Compound, Case, Method, Remark, Result
fluorine-on-oxygen substitutional defect in InGaZnO4 (amorphous), mean over sites, DD-PBE0, a learned potential made the glass; not checked against measurements; a lower hop is often missed; one hop doesn't show how mobile it is; the sites that gave a value needn't be typical, lowest energy barrier for one F jump between sites at charge state +1 1.83 eV
the reaction SiFI2* → SiFI* + I* on Mo/Si-terminated tetragonal MoSi2(110), -, harmonic transition-state theory on RPBE//rev-vdW-DF2, -, log10 of the forward rate constant in s⁻¹ at 200 °C 10.9; log10 of the forward rate constant in s⁻¹ at 300 °C 11.2; log10 of the forward rate constant in s⁻¹ at 400 °C 11.4; log10 of the backward rate constant in site⁻¹ s⁻¹ at 300 °C and unit coverages 12.1
"thermal ALD of Cu on Cu(111) from Cu(acac)2, then chd", "doses: 10 Pa for 2 s then 100 Pa for 10 s, with 5 s purges, acac: acetylacetonate, chd: 1,3-cyclohexadiene", a mean-field microkinetic model on RPBE//rev-vdW-DF2 (worse than guessing on published processes), "this model missed its lab check; the precursor already loosens a ligand as it lands; the model has no sink for the precursor's carbon, so any that stays limits growth; no growth of Cu; that may be false, as this functional puts deposition too far uphill", net Cu deposition per ALD cycle at 100 °C 0.00 atoms/nm²; net Cu deposition per ALD cycle at 200 °C 0.00 atoms/nm²; net Cu deposition per ALD cycle at 300 °C 0.00 atoms/nm²; net Cu deposition per ALD cycle at 400 °C 0.00 atoms/nm²
amorphous In-Ga-Zn oxide (In:Ga:Zn = 1:3:6), "Zn atom (bonded to 4 O; 2.89 Å from the defect) at an O vacancy with one H 4.2 Å away (charge -1; as H on metal; the missing O was bonded to 1 Ga and 3 Zn; the metals nearest to the vacant site are Zn at 1.4 Å, Zn at 1.4 Å, Zn at 1.6 Å, Zn at 3.4 Å and Zn at 3.4 Å)", HSE06 on r2SCAN geometries, "such values missed their lab check; a learned potential made the glass; metals trap two of the electrons, and in HSE06 such forms are almost never as stable as charge +1; the sign means little, as η is near 1", nuclear quadrupole coupling constant C_Q of ⁶⁷Zn 36.2 MHz